First-principles data

La₅Mg₄Ag (P4/mmm) by DFT (r2SCAN) => distance between the nearest lanthanum and silver atoms 3.33 Å, distance between the nearest lanthanum and magnesium atoms 3.41 Å
Na₂Mn(CO₃)₂ (R3̄) by r2SCAN+U => distance between the nearest carbon and oxygen atoms 1.29 Å, distance between the nearest manganese and oxygen atoms 2.18 Å, distance between the nearest sodium and oxygen atoms 2.32 Å
Ta₃VCr₈ (P3m1) by DFT (r2SCAN) => intensity reflection coefficient at 450 nm 63 %, intensity reflection coefficient at 550 nm 63 %, intensity reflection coefficient at 633 nm 61 %, intensity reflection coefficient at 650 nm 61 %
PtInS (Pmn2₁) by DFT (r2SCAN) => DOS at EF with SOC 0.27 per eV per atom
RbLi2MnCl6 (P1) by r2SCAN+U+rVV10 => avg. Bader vol. (Rb) 25.9 Å^3, avg. Bader vol. (Li) 4.0 Å^3, avg. Bader vol. (Mn) 9.7 Å^3, avg. Bader vol. (Cl) 31.4 Å^3
ScMg₃Zn₈ (P3m1) by DFT (r2SCAN) => G 47.8 GPa, Young's modulus E 120 GPa, ν 0.25, mass density 5.50 g/cm³, bulk modulus 79.8 GPa, universal anisotropy index A^U 0.12
Hf₂WFe₅B₂ (P4/mbm) by DFT (r2SCAN) => main component Vzz of the EFG tensor at Hf -9.14 ×10²¹ V/m², η of the EFG at Hf 0.72, absolute value of eQV_zz/h at the hafnium nucleus 745 MHz, max. NQR freq. (Hf) 151 MHz, main component Vzz of the EFG tensor at W -5.85 ×10²¹ V/m², η of the EFG at W 0.00
ordered Cs₀.₅Rb₁.₅O (Pn3̄m) by r2SCAN+rVV10 => E_form -1.1 eV per atom
IrZn₁₅ (P6̄m2) by DFT (r2SCAN) => σ_abs/V for a small spherical nanoparticle in water at λ = 400–700 nm 9.1 μm²/μm³, σ_abs/V for a small spherical nanoparticle in water at λ = 700–1350 nm 3.7 μm²/μm³
YCu4In (F-43m) by DFT (r2SCAN) => σ_abs/V for a small spherical nanoparticle in water at λ = 400–700 nm 13 μm²/μm³, σ_abs/V for a small spherical nanoparticle in water at λ = 700–1350 nm 1.5 μm²/μm³
RhZn₁₃ (C2/m) by DFT (r2SCAN) => number of electrons in occupied 4d states per Rh atom 8.9, occupied Rh 4d band centre relative to EF -3.09 eV, number of electrons in occupied 3d states per Zn atom 10, occupied Zn 3d band centre relative to EF -7.96 eV
TiO2 (Pnma) by hybrid DFT (HSE06) => calculated energy band gap 4.4 eV; vs measured: TiO2 (anatase, I41/amd): band gap 3.2 eV (bulk value)
Ba₃Pd₄Au₄ (I4̄3m) by DFT (r2SCAN) => average net Bader charge per Ba atom 1.36 e, average net Bader charge per Pd atom -0.28 e, average net Bader charge per Au atom -0.75 e
Cu₂GeTe₂Se (Cmc2₁) by r2SCAN+rVV10 => intraband plasma frequency 0.35 eV, vF,rms 1.66 ×10⁵ m/s, electrical resistivity times electron MFP 744 ×10⁻¹⁶ Ω m², minimum plasma energy ħω_p 0.32 eV, maximum plasma frequency 0.37 eV, product of resistivity and electron mean free path along the most favourable axis 627 ×10⁻¹⁶ Ω m²
TaNi₆Ga (P4/mmm) by DFT (r2SCAN) => distance between the nearest nickel and gallium atoms 2.51 Å, shortest Ni–Ni bond length 2.51 Å, distance between the nearest tantalum and nickel atoms 2.54 Å
KNaZn₂P₂ (P3̄m1) by DFT (r2SCAN) => effective mass of electrons 0.40 m_e
Ti₂FeCoPt₂Al₂ (P4̄m2) by DFT (r2SCAN) => logarithmic volume derivative of the magnetic moment 1.31, bulk modulus 183 GPa
YCo₄Zn₈ (I4/mmm) by DFT (r2SCAN) => Y 4d contribution to N(EF) in states per eV per Y atom 0.92, Co 3d contribution to N(EF) in states per eV per Co atom 0.50, Zn 3d contribution to N(EF) in states per eV per Zn atom 0.010
La₃BiS₆ (R3̄) by r2SCAN shifted to the HSE06 gap with spin–orbit coupling => index of refraction at 589 nm for light polarized perpendicular to the c-axis 2.83, n (E ∥ c, λ = 589 nm) 2.74
Sr3Pt2Au2Ge4 (Immm) by DFT (r2SCAN) => average net Bader charge per Sr atom 1.44 e, average net Bader charge per Pt atom -0.91 e, average net Bader charge per Au atom -1.04 e, average net Bader charge per Ge atom -0.11 e
CuMnAsO₆ (P3̄1c) by r2SCAN+U => absolute value of eQV_zz/h at the manganese nucleus 1.89 MHz, max. NQR freq. (Mn) 0.567 MHz, main component Vzz of the EFG tensor at As 1.63 ×10²¹ V/m², η of the EFG at As 0.00, absolute value of eQV_zz/h at the arsenic nucleus 12.2 MHz, max. NQR freq. (As) 6.11 MHz
Ca₄MnF₁₀ (R3̄m) by r2SCAN+U => number of electrons in occupied 3d states per Mn atom 5.1, band center ε_3d − E_VBM of occupied Mn states -1.29 eV, number of electrons in occupied 2p states per F atom 5.8, band center ε_2p − E_VBM of occupied F states -3.39 eV
BaZrP₂ (R3̄m) by r2SCAN+rVV10 => C11 129 GPa, C12 36.8 GPa, C13 53.6 GPa, C33 157 GPa, C44 62.9 GPa, C14 23.8 GPa
Li2Sr2Ge3 (Cmcm) by DFT (r2SCAN) => number of electrons in occupied 4s states per Ge atom 1.6, occupied Ge 4s band centre relative to EF -7.78 eV, number of electrons in occupied 4p states per Ge atom 3.6, occupied Ge 4p band centre relative to EF -1.58 eV